Calculated properties

Cd4Zn2STe5 (space group Cm), Sb substituting for Te (site 1 of 5), 1 in 15 | r2SCAN meta-GGA | lattice constant a: 19.61 Å | cell parameter along the b axis: 4.382 Å | c: 8.925 Å | average nearest-neighbor distance at the 4-coordinate dopant site: 2.713 Å | change in average atomic volume: -0.182 %
KNbO3 (space group Amm2), Se substituting for Nb, 1 in 6 | r2SCAN meta-GGA | lattice constant a: 3.985 Å | cell parameter along the b axis: 5.731 Å | c: 5.771 Å | average nearest-neighbor distance at the 6-coordinate dopant site: 2.042 Å | change in average atomic volume: 1.285 %
Ti$_3$ZrGe$_2$ (space group I4mm) | r2SCAN meta-GGA | lattice constant a: 3.751 Å | c: 14.67 Å
Mn2FeAl3 (space group P4/mmm) | r2SCAN meta-GGA | lattice constant a: 2.827 Å | c: 9.744 Å
MoWCr$_2$N$_4$ (space group P$\bar{6}$m2) | DFT (PBEsol) | lattice constant a: 2.793 Å | c: 10.65 Å | mass density: 10.15 g/cm^3 | mean NN distance: 2.071 Å | shortest interatomic distance: 2.039 Å
delta-SnAu, Ga-for-Au substitution (Ga$_{\mathrm{Au}}$), 12.5% Ga doping | r2SCAN meta-GGA | lattice constant a: 4.402 Å | c: 5.514 Å | average nearest-neighbor distance at the 8-coordinate dopant site: 2.862 Å | change in average atomic volume: 0.416 %
CrBaS$_3$ (space group P6$_3$/mmc), Al-for-Cr substitution (Al$_{\mathrm{Cr}}$), substituted fraction x = 1/6 | DFT (PBEsol) | lattice constant a: 6.562 Å | c: 5.572 Å | average nearest-neighbor distance at the 6-coordinate dopant site: 2.405 Å | change in average atomic volume: 1.046 %
MgLa2Si2 (space group P4/mbm) | r2SCAN meta-GGA | lattice constant a: 7.539 Å | c: 4.495 Å
TaLaBa$_2$O$_6$ (space group R$\bar{3}$), Sr-for-Ta substitution (Sr$_{\mathrm{Ta}}$), substituted fraction x = 1/4 | r2SCAN meta-GGA | lattice constant a: 6.210 Å | c: 15.02 Å | average nearest-neighbor distance at the 6-coordinate dopant site: 2.369 Å | change in average atomic volume: 3.239 %
AlPu$_3$ (space group P4mm) | DFT (PBEsol) | lattice constant a: 4.562 Å | c: 3.756 Å
Ti$_3$PbO$_7$ (space group P2$_1$/m), Sc-for-Ti substitution (Sc$_{\mathrm{Ti}}$) (site 3 of 3), substituted fraction x = 1/12 | r2SCAN meta-GGA | lattice constant a: 6.632 Å | cell parameter along the b axis: 3.803 Å | c: 10.78 Å | average nearest-neighbor distance at the 6-coordinate dopant site: 2.089 Å | change in average atomic volume: 0.650 %
TlAuSe (space group C2/m), As substituting for Se, 1 in 12 | r2SCAN meta-GGA | lattice constant a: 10.67 Å | cell parameter along the b axis: 6.785 Å | c: 5.523 Å | average nearest-neighbor distance at the 2-coordinate dopant site: 2.422 Å | change in average atomic volume: -0.385 %
6R-TaSe$_2$ (space group R3m), Re-for-Ta substitution (Re$_{\mathrm{Ta}}$) (site 2 of 2), substituted fraction x = 1/8 | r2SCAN+rVV10 | lattice constant a: 3.440 Å | c: 38.21 Å | average nearest-neighbor distance at the 6-coordinate dopant site: 2.543 Å | change in average atomic volume: -1.132 %
VGdO$_4$ (space group I4$_1$/amd), Lu-for-Gd substitution (Lu$_{\mathrm{Gd}}$), substituted fraction x = 1/6 | DFT (PBEsol) | lattice constant a: 7.158 Å | c: 6.272 Å | average nearest-neighbor distance at the 8-coordinate dopant site: 2.340 Å | change in average atomic volume: -1.121 %
tetragonal TiBaO$_3$ (space group P4mm) | HSE06 hybrid DFT | lattice constant a: 3.957 Å | c: 4.107 Å [experiment: a = 4, c = 4.03 Å (tetragonal perovskite (E2_1))]
MgTiPdIn (space group P4mm), Ge substituting for In, 1 in 8 | r2SCAN meta-GGA | lattice constant a: 3.094 Å | c: 7.508 Å | average nearest-neighbor distance at the 12-coordinate dopant site: 3.043 Å | change in average atomic volume: -1.089 %